Calculated properties

## Sn3AlIn2Y2 [Pmmm, No. 47]
DFT (r2SCAN) results
absorption cross section per unit volume of a small sphere in water from 400 to 700 nm: 12 μm²/μm³
absorption cross section per unit volume of a small sphere in water from 700 to 1350 nm: 3.1 μm²/μm³

## GaCuHf4C2 [P-6m2, No. 187]
DFT (r2SCAN) results
absorption cross section per unit volume of a small sphere in water from 400 to 700 nm: 17 μm²/μm³
absorption cross section per unit volume of a small sphere in water from 700 to 1350 nm: 6.3 μm²/μm³

## Nb6RuAu [Pm-3]
DFT (r2SCAN) results
absorption cross section per unit volume of a small sphere in water from 400 to 700 nm: 9.8 μm²/μm³
absorption cross section per unit volume of a small sphere in water from 700 to 1350 nm: 2.6 μm²/μm³

## Au2RuY3 [P4/mmm, No. 123]
DFT (r2SCAN) results
absorption cross section per unit volume of a small sphere in water from 400 to 700 nm: 25 μm²/μm³
absorption cross section per unit volume of a small sphere in water from 700 to 1350 nm: 7.0 μm²/μm³

## Sn4Cu4Nd3 [Immm, No. 71]
DFT (r2SCAN) results
absorption cross section per unit volume of a small sphere in water from 400 to 700 nm: 12 μm²/μm³
absorption cross section per unit volume of a small sphere in water from 700 to 1350 nm: 5.0 μm²/μm³

## InPtNi2 [I4/mmm, No. 139]
DFT (r2SCAN) results
absorption cross section per unit volume of a small sphere in water from 400 to 700 nm: 20 μm²/μm³
absorption cross section per unit volume of a small sphere in water from 700 to 1350 nm: 4.3 μm²/μm³

## Hf3Zr2In [Cmmm]
DFT (r2SCAN) results
absorption cross section per unit volume of a small sphere in water from 400 to 700 nm: 15 μm²/μm³
absorption cross section per unit volume of a small sphere in water from 700 to 1350 nm: 4.5 μm²/μm³

## VInF2 [R-3m, No. 166]
r2SCAN+U+rVV10 results
absorption cross section per unit volume of a small sphere in water from 400 to 700 nm: 20 μm²/μm³
absorption cross section per unit volume of a small sphere in water from 700 to 1350 nm: 0.86 μm²/μm³

## W3P [I-42m, No. 121]
DFT (r2SCAN) results
absorption cross section per unit volume of a small sphere in water from 400 to 700 nm: 10 μm²/μm³
absorption cross section per unit volume of a small sphere in water from 700 to 1350 nm: 3.1 μm²/μm³

## Hf4NiAuP2 [Pm]
DFT (r2SCAN) results
absorption cross section per unit volume of a small sphere in water from 400 to 700 nm: 13 μm²/μm³
absorption cross section per unit volume of a small sphere in water from 700 to 1350 nm: 6.8 μm²/μm³

## Zn6PdTi [P4/mmm, No. 123]
DFT (r2SCAN) results
absorption cross section per unit volume of a small sphere in water from 400 to 700 nm: 14 μm²/μm³
absorption cross section per unit volume of a small sphere in water from 700 to 1350 nm: 5.0 μm²/μm³

## Co3FeMg2 [R-3m, No. 166]
DFT (r2SCAN) results
absorption cross section per unit volume of a small sphere in water from 400 to 700 nm: 20 μm²/μm³
absorption cross section per unit volume of a small sphere in water from 700 to 1350 nm: 4.3 μm²/μm³

## Y5Te4S [I4/mmm]
r2SCAN+rVV10 results
absorption cross section per unit volume of a small sphere in water from 400 to 700 nm: 23 μm²/μm³
absorption cross section per unit volume of a small sphere in water from 700 to 1350 nm: 12 μm²/μm³

## Pr2Zn17 [R-3m]
DFT (r2SCAN) results
absorption cross section per unit volume of a small sphere in water from 400 to 700 nm: 8.7 μm²/μm³
absorption cross section per unit volume of a small sphere in water from 700 to 1350 nm: 4.2 μm²/μm³

## Nb4RuPt3 [Pmmm]
DFT (r2SCAN) results
absorption cross section per unit volume of a small sphere in water from 400 to 700 nm: 10 μm²/μm³
absorption cross section per unit volume of a small sphere in water from 700 to 1350 nm: 4.7 μm²/μm³

## Ga2Pt2Sr [P4/nmm, No. 129]
DFT (r2SCAN) results
absorption cross section per unit volume of a small sphere in water from 400 to 700 nm: 27 μm²/μm³
absorption cross section per unit volume of a small sphere in water from 700 to 1350 nm: 4.9 μm²/μm³